Calculated properties

Task: estimate the HSE06 result for O-deficient site (V_O) with added H close to the a-Al2O3/a-InGaZnO4 interface (1.2 Å into the a-Al2O3 from interface 1) (remark: one site in one model; the passivant doesn't stay bonded at the defect).
Answer: net spin polarization N↑ − N↓ in charge state +1 0.00 Bohr magnetons, d_min of the H atom (bond to O, q = +1) 1.001 Å and IAO charge of the H atom, charge state +1 0.36 e

Q: What does HSE06 give for near-interface H interstitial in SiO2/Si(110) (z = 5.2 Å into a-SiO2 (z = 0 at interface 2), nearest bonded atoms 1 O at q = +1 and 1 Si at q = -1) (remark: one site in one model; its depth differs with its charge)?
A: The net spin polarization N↑ − N↓ in charge state +1 is 0.00 Bohr magnetons, the d_min of the H atom (bond to O, q = +1) is 0.997 Å and the IAO charge of the H atom, charge state +1 is 0.43 e.

Q: What does HSE06 give for isolated Al adatom on an unsupported 1T-SnSe2 monolayer (remark: such sites, shapes and spins missed their lab check)?
A: The total spin moment, charge state +2 is 1 Bohr magnetons, the distance from Al to the nearest Se atom, charge state q = +2 is 2.35 Å, the Bader charge of the Al atom in charge state +2 is 2.09 e, the total spin moment, charge state +1 is 0.0 Bohr magnetons, the distance from Al to the nearest Se atom, charge state q = +1 is 2.39 Å and the Bader charge of the Al atom in charge state +1 is 2.12 e.

Q: What does HSE06 give for Cu on Hf's site in free-standing monolayer 1T-HfS2 (remark: such sites, shapes and spins missed their lab check)?
A: The total spin moment, charge state 0 is 1 Bohr magnetons, the distance from Cu to the nearest S atom, charge state q = 0 is 2.21 Å, the Bader charge of the Cu atom in charge state 0 is 0.68 e, the total spin moment, charge state -1 is 0.0 Bohr magnetons, the distance from Cu to the nearest S atom, charge state q = -1 is 2.29 Å and the Bader charge of the Cu atom in charge state -1 is 0.74 e.

Task: estimate the HSE06 result for a regular C-C bond with added 2 F near the interface of SiO2 on the polar faces of 4H-SiC (model 4) (1.1 Å into the 4H-SiC from its (0001) silicon-face interface with SiO2 (interface 1)) (remark: one site in one model; the defect moves or rebonds away from this site).
Answer: net spin polarization N↑ − N↓ in charge state 0 0.00 Bohr magnetons

Task: estimate the HSE06 result for an O vacancy near the interface of amorphous HfO2 on amorphous InGaZnO4 (2.8 Å into the amorphous InGaZnO4 from interface 2, at a site bonded to 1 Ga + 2 In + 1 Zn) (remark: one site in one model).
Answer: net spin polarization N↑ − N↓ in charge state 0 0.00 Bohr magnetons and shortest Ga-In distance across the vacancy in charge state 0 3.06 Å

Q: What does HSE06 give for Ni_i (intralayer) in free-standing monolayer 1T-SnS2 (remark: the same atoms are lower as another defect; may be a broken-symmetry spin state; such sites, shapes and spins missed their lab check)?
A: The total spin moment, charge state +2 is 0.0 Bohr magnetons.

Q: What does HSE06 give for oxygen vacancy with 2 incorporated hydrogen atoms near the interface of amorphous HfO2 on amorphous In3GaZn2O8 (0.5 Å into the a-In3GaZn2O8 from interface 2) (remark: one site in one model; the passivant doesn't stay bonded at the defect; the defect moves or rebonds away from this site; its depth differs with its charge)?
A: The net spin polarization N↑ − N↓ in charge state +4 is 0.00 Bohr magnetons.

Q: What does HSE06 give for model 2 of the a-SiO2/a-InGaZnO4 interface with a nearby O vacancy and added N (2.3 Å into the a-InGaZnO4 from interface 1) (remark: one site in one model)?
A: The net spin polarization N↑ − N↓ in charge state +1 is 0.00 Bohr magnetons, the d_min of the N atom (bond to O, q = +1) is 1.452 Å and the IAO charge of the N atom, charge state +1 is -0.71 e.

Task: estimate the rev-vdW-DF2 on r2SCAN+rVV10 geometries result for a single hydrogen atom on a perfect, unsupported hexagonal SiO2 double layer (translocation transition state).
Answer: total m_spin 1 Bohr magnetons

Q: What does HSE06 give for a Si dangling bond (backed by one Ge, one O and one Si) with added NH2 near the interface of HfO2/SiO2 on Si0.75Ge0.25(001) strained to Si (0.6 Å inside Si0.75Ge0.25 from interface 1, the top Si0.75Ge0.25 (001) surface capped by SiO2) (remark: one site in one model)?
A: The net spin polarization N↑ − N↓ in charge state 0 is 0.00 Bohr magnetons.

Task: estimate the HSE06 result for Ir_W defect in a free-standing 2H-WSe2 monolayer (remark: such sites, shapes and spins missed their lab check).
Answer: total spin moment, charge state +2 1 Bohr magnetons, distance from Ir to the nearest Se atom, charge state q = +2 2.45 Å, Bader charge of the Ir atom in charge state +2 -0.03 e, total spin moment, charge state +1 0.0 Bohr magnetons, distance from Ir to the nearest Se atom, charge state q = +1 2.43 Å and Bader charge of the Ir atom in charge state +1 -0.03 e

Task: estimate the HSE06 result for O vacancy near the amorphous HfO2/amorphous InGaZn4O7 interface (d = 6.6 Å from interface 2 into a-InGaZn4O7, first shell 1 Ga / 1 In / 2 Zn) (remark: one site in one model).
Answer: net spin polarization N↑ − N↓ in charge state +1 1 Bohr magnetons, shortest Ga-Zn distance across the vacancy in charge state +1 3.37 Å and largest Hirshfeld atomic magnetic moment, on Ga, in charge state +1 0.40 Bohr magnetons

Q: What does HSE06+D3(BJ) give for the sulfur vacancy near the interface between hexagonal BN and monolayer MoS2 (1.5 Å into monolayer MoS2 from interface 2, site bonded to 3 Mo) (remark: one site in one model; a broken-symmetry spin state)?
A: The net spin polarization N↑ − N↓ in charge state -1 is 1 Bohr magnetons, the R_min(Mo-Mo) across the vacancy (charge -1) is 3.10 Å and the largest Hirshfeld atomic magnetic moment, on Mo, in charge state -1 is 0.64 Bohr magnetons.

Q: What does HSE06 give for an N vacancy near the SiO2/GaN interface, polar faces of GaN (GaN (0001) Ga-face against SiO2, interface 1, 3.9 Å into GaN, site bonded to 4 Ga) (remark: one site in one model)?
A: The net spin polarization N↑ − N↓ in charge state +3 is 0.00 Bohr magnetons and the R_min(Ga-Ga) across the vacancy (charge +3) is 3.89 Å.

Task: estimate the HSE06 result for an adatom of Cu on free-standing monolayer 2H-MoSe2 (remark: such sites, shapes and spins missed their lab check).
Answer: total spin moment, charge state +1 0.0 Bohr magnetons, distance from Cu to the nearest Se atom, charge state q = +1 2.36 Å, vertical height of Cu above the outermost atomic layer of the monolayer, charge state +1 1.26 Å, Bader charge of the Cu atom in charge state +1 0.49 e, total spin moment, charge state 0 1 Bohr magnetons and distance from Cu to the nearest Se atom, charge state q = 0 2.39 Å

Q: What does r2SCAN+rVV10 give for one H2 molecule on free-standing monolayer h-BN with a single B vacancy (dissociated and chemisorbed) (remark: one such state, which may not be the lowest)?
A: The total m_spin is 1 Bohr magnetons.

Task: estimate the HSE06 result for an adatom of F on free-standing puckered monolayer GeS (remark: such sites, shapes and spins missed their lab check).
Answer: total spin moment, charge state +1 0.0 Bohr magnetons, distance from F to the nearest Ge atom, charge state q = +1 1.72 Å, vertical height of F above the outermost atomic layer of the monolayer, charge state +1 1.01 Å, Bader charge of the F atom in charge state +1 -0.72 e, total spin moment, charge state 0 1 Bohr magnetons and distance from F to the nearest Ge atom, charge state q = 0 1.78 Å

Task: estimate the HSE06 result for V_N near the Al0.5Ga0.5N/GaN(0001) interface, with the Al0.5Ga0.5N pseudomorphic (1.0 Å inside Al0.5Ga0.5N, measured from interface 1 with the Ga-polar (0001) face of GaN, bonded to 1 Al and 3 Ga) (remark: one site in one model).
Answer: net spin polarization N↑ − N↓ in charge state 0 1 Bohr magnetons, R_min(Ga-Ga) across the vacancy (charge 0) 2.92 Å and largest Hirshfeld atomic magnetic moment, on Ga, in charge state 0 0.20 Bohr magnetons

Task: estimate the HSE06 result for an N vacancy near the interface of SiO2 on Si3N4 (4.6 Å into the amorphous Si3N4 from interface 1, at a site bonded to 3 Si) (remark: one site in one model).
Answer: net spin polarization N↑ − N↓ in charge state -2 1 Bohr magnetons, R_min(Si-Si) across the vacancy (charge -2) 2.31 Å and largest Hirshfeld atomic magnetic moment, on Si, in charge state -2 0.55 Bohr magnetons

Q: What does HSE06 give for oxygen vacancy with 2 incorporated fluorine atoms near the interface of amorphous Al2O3 on amorphous In3GaZn2O8 (0.4 Å into the a-Al2O3 from interface 1) (remark: one site in one model)?
A: The net spin polarization N↑ − N↓ in charge state 0 is 0.00 Bohr magnetons.

Task: estimate the HSE06 result for Nb_Zr point defect in suspended monolayer 1T-ZrS2 (remark: such sites, shapes and spins missed their lab check).
Answer: total spin moment, charge state +1 0.0 Bohr magnetons, distance from Nb to the nearest S atom, charge state q = +1 2.40 Å, Bader charge of the Nb atom in charge state +1 2.15 e, total spin moment, charge state 0 1 Bohr magnetons, distance from Nb to the nearest S atom, charge state q = 0 2.47 Å and Bader charge of the Nb atom in charge state 0 1.96 e

Q: What does HSE06 give for Sn_Te defect in a free-standing 2H-MoTe2 monolayer (remark: the spin is unsure; such sites, shapes and spins missed their lab check)?
A: The total spin moment, charge state 0 is 2 Bohr magnetons.

Q: What does HSE06 give for O-deficient site (V_O) with added S close to the a-Al2O3/a-InGa3Zn2O8 interface (0.7 Å into the a-Al2O3 from interface 1) (remark: one site in one model)?
A: The net spin polarization N↑ − N↓ in charge state +4 is 0.00 Bohr magnetons, the d_min of the S atom (bond to O, q = +4) is 1.553 Å and the IAO charge of the S atom, charge state +4 is 0.93 e.